Simulation summary

According to PET-OMat-S+D3(BJ) (machine-learned potential), 2H-SnS2 in P-3m1 (+0.8% uniaxial strain along [11-20]) has a volume of 22.7 Å^3/atom.
According to r2SCAN meta-GGA, rhombohedral ordered Mg0.5Hg0.5Se0.75Te0.25 in R3m (-2% biaxial strain in the (11-20) plane) has an elastic strain energy of 5.165 meV/atom and a mean in-plane stress σ∥ (positive = tensile) of -1.394 GPa.
At the DFT-LDA level, tetragonal AuCuIn2Te4 in I-42m shows a volume of 30.2 Å^3/atom.
According to r2SCAN+D3(BJ)-ATM, monoclinic SrCaSn3O8 in Cm has an E_f of -2.37 eV/atom.
According to r2SCAN meta-GGA, HgPb3S2Se2 in Pmm2 (remark: without LO-TO splitting) has a top zone-centre optical mode of 212 cm^-1.
At the DFT (PBEsol) level, CaMg3Se4 in Cm (-2.4% uniaxial strain along [010]) shows a theoretical minimum direct band gap of 2.501 eV.
At the DFT (PBEsol) level, orthorhombic Fe6CoNi2Si3 in Imm2 shows a volume of 10.7 Å^3/atom.
According to r2SCAN+D3(BJ), rhombohedral La2SeF2Cl2 in R-3m (+2.4% uniaxial strain along [1-100], other dimensions held) has a wavenumber of the lowest-lying optical phonon at the Brillouin zone centre (negative if imaginary) of 52.61 cm^-1.
At the HSE06 hybrid DFT level, InGa4AlSb6 in P3m1 shows a conduction-band effective mass of 0.04 m_e.
According to DFT (PBEsol), tetragonal Ta2Ni4Al3Ge3 in I4/mmm has an E_f of -0.32 eV/atom.
According to DFT (PBEsol), orthorhombic ordered CoAlSi0.5Ge0.5 in Imma has a K0 of 132 GPa.
At the HSE06 hybrid DFT level, tetragonal BaPtCd3 in I4mm shows a volume of 26.6 Å^3/atom.
At the HSE06 hybrid DFT level, hexagonal ZrTi5O6 in P-62m shows a volume of 10.5 Å^3/atom.
According to PET-MAD-S 1.6 (machine-learned potential), Fr2Li2ZnCuPo4 in C222 has a K0 of 23 GPa.
At the HSE06 hybrid DFT level, rhombohedral Zr2B in R-3m shows a volume of 16.9 Å^3/atom.
According to DFT-LDA, trigonal CuYSe2 in P3m1 has a volume of 24.4 Å^3/atom.